DFT-r2SCAN gives K substituting for La (site 3 of 3) in BaLa5Sb6 [C2/m] (1 in 15) a length of lattice vector a of 8.180 Å, a unit-cell edge length b of 14.12 Å, a lattice constant c of 8.124 Å, a ⟨d⟩ from the doped site to its 6 NNs of 3.460 Å and a volume change per atom of 0.826 %. DFT-HSE06 predicts that CsLi3TaNb3S12 [R-3] has an atomic volume of 20 Å3/atom. r²SCAN+D3(BJ) gives an isolated sheet of NbReS₄ [P1̄, triclinic] (2 ML) a cleaving energy of 0.5 J/m2. DFT-r2SCAN gives CaLaO₄ [Cm, monoclinic] (remark: doubtful: it includes the strain energy of another functional's geometry) a formation enthalpy of -2.5 eV atom⁻¹. PET-OMat-S+D3(BJ) (machine-learned potential) gives Zn₂HgSe₃ [P1, triclinic] (remark: doubtful: the cell and its end members may not have kept one structure) an E_mix (ref. HgSe and ZnSe, both P3221) of 29.51 meV/atom. r²SCAN+SOC gives a neutral H interstitial in Ti2NbRuAl4 [Pmmm] (32-atom cell, from the pure elements) a defect formation energy of 0.2 eV. DFT-PBEsol gives Cs2Cu2SSe [Amm2] (remark: without LO-TO splitting) a top zone-centre optical mode of 409 cm-1. DFT-PBEsol gives Ag substituting for Pd in HfPd [Cmcm] (1 in 12) an average DOS within approximately ±0.4 eV of the Fermi level of 0.763 states/eV per atom. DFT-PBEsol gives PrCo₂Si₂ [I4/mmm, tetragonal] an average DOS within approximately ±0.2 eV of the Fermi level of 1.757 states/eV per atom, a spin polarisation of the electronic states near the Fermi level of 58.71 % and a highest spin magnetic moment among all atomic sites of 1.826 Bohr magnetons. WC predicts that lanthanum lutetium oxide [P6₃/mmc, hexagonal] (remark: doubtful) has a hole effective mass (harmonic mean over directions) of 2.628 mₑ. GW (G0W0 from r²SCAN) predicts that the (100) surface of Ba4SbTe2Br [I4/mmm] (3.4 Å film) has a calculated smallest direct gap of 2.790 eV. DFT-r2SCAN predicts that the (112̄0) face of Li₄CaSb₂ [R3̄m, rhombohedral] (slab thickness = 9.3 Å) has a CBM depth below vacuum of 2.6 eV. DFT-PBEsol predicts that the (0 1 0) face of AgCuAu₂Sn₂ [Cmme, orthorhombic] (slab thickness = 13.3 Å) has an electron work function of 4.6 eV. r²SCAN+SOC gives I replacing Se (I(Se)) in Pd₅Se₂ [P1̄, triclinic] (site fraction 1/8) an average DOS within approximately ±0.4 eV of the Fermi level of 0.601 states/eV per atom. rev-vdW-DF2 predicts that Al replacing Si (Al(Si)) (site 9 of 10) in SnGeSi₁₀ [P3m1, trigonal] (site fraction 1/40) (remark: doubtful: it includes the strain energy of another functional's geometry) has a substitution energy E_sub of 0.1 eV. N12 gives Ge replacing Sn (Ge(Sn)) in copper cobalt tin selenide [I4̄2m, tetragonal] (site fraction 1/4) a total magnetization of the cell of 0.000 Bohr magnetons and a highest spin magnetic moment among all atomic sites of 1.842 Bohr magnetons. PET-MAD-S 1.6 (machine-learned potential) predicts that HfNbS₂Te₂ [P2/m, monoclinic] (remark: doubtful: it includes the strain energy of another functional's geometry) has a formation enthalpy of -1.1 eV atom⁻¹. r²SCAN+D3(BJ) predicts that S substituting for O in AgNCO [P21/m] (1 in 8) has a substitution energy E_sub of 0.8 eV. DFT-r2SCAN predicts that a (010) slab of Au₃In₅Sn (thickness ≈ 14 Å, indexed as {110} in the underlying cubic cell, Al substituted for the outermost In) has an electron work function of 4.4 eV. DFT-r2SCAN gives the (1 0 0) face of scandium nickel borocarbide [I4/mmm, tetragonal] (slab thickness = 5.0 Å) a surface formation energy of 2.6 J/m2. rev-vdW-DF2 gives the (10-10) surface of Ti3Ir2Zn3 [P-62m] (18.1 Å film) an electron work function of 4.4 eV. DFT-PBEsol gives Nb substituting for Zr in ZrWO4 [I41/amd] (1 in 4) an average DOS within approximately ±0.4 eV of the Fermi level of 0.778 states/eV per atom. DFT-PBEsol gives neutral antisite Al on the Sb sublattice (Al(Sb)) (next to 4 Al) in Ga₂Al₄P₃Sb₃ [Pm, monoclinic] (48 atoms/cell) a calculated occupied-unoccupied gap of 0.000 eV. DFT-HSE06 gives Ge replacing Mo (Ge(Mo)) in molybdenum mononitride [P3m1, trigonal] (site fraction 1/18) a substitution energy E_sub of 2.3 eV.